Simulation summary

Formula; Symmetry; Case; Theory; Result; lab value
GeO4Si; #216; -; PBE; "density 2.369 g/cm³; mean distance to the nearest neighbour 1.636 Å; lattice constant a 7.730 Å; mean distance from the Ge site to its 4 nearest neighbours 1.730 Å"; -
Ga4Al2P3Sb3; Pmm2; -; PBE; "density 4.361 g/cm³; mean distance to the nearest neighbour 2.491 Å; lattice constant a 4.137 Å; lattice constant b 4.140 Å; lattice constant c 17.59 Å"; -
zinc blende gallium antimonide; -; -; PBEsol; "density 5.567 g/cm³; mean distance to the nearest neighbour 2.647 Å; lattice constant a 6.113 Å; shortest distance from Ga to another atom 2.647 Å"; density = 5.61 g/cm³ (cubic), a = 6.118 Å (zinc blende)
Co2NiSe4; #227; -3% (001) biaxial strain; PBEsol; "density 7.361 g/cm³; mean distance to the nearest neighbour 2.256 Å; shortest distance from Ni to its first shell of neighbours 2.233 Å; longest distance from Ni to its first shell of neighbours 2.233 Å; strain normal to the (001) plane 2.862 %"; -
InAl2BP4; P3m1; -; PBE; "density 3.171 g/cm³; mean distance to the nearest neighbour 2.268 Å; lattice constant a 3.792 Å; lattice constant c 12.77 Å; mean distance from the P site to its first shell of neighbours 2.333 Å"; -
A15 AsV3; #223; -; PBE; "density 7.136 g/cm³; mean distance to the nearest neighbour 2.436 Å; lattice constant a 4.733 Å; mean distance from the As site to its 12 nearest neighbours 2.646 Å"; a = 4.743 Å (A15)
Al3As5Ga5N3; #156; -; LDA; "density 4.999 g/cm³; mean distance to the nearest neighbour 2.149 Å; lattice constant a 3.667 Å; lattice constant c 24.13 Å; mean distance from the N site to its 4 nearest neighbours 2.096 Å"; -
AsCd2O7V; #12; C2/m ordered phase, 0% dissimilar pairs; LDA; "density 5.189 g/cm³; mean distance to the nearest neighbour 1.792 Å; lattice constant a 10.77 Å; lattice constant b 8.928 Å; lattice constant c 6.892 Å; β of the conventional cell 116.7 °"; -